{"compound": "Co3Ir", "space_group": "Pm-3m", "method": "PBEsol", "volumetric mass density [g/cc]": 13.72, "average nearest-neighbor distance [Å]": 2.509, "unit-cell edge length a [Å]": 3.548, "Ir–neighbour distance averaged over the 12 closest atoms [Å]": 2.509, "Co–neighbour distance averaged over the 12 closest atoms [Å]": 2.509}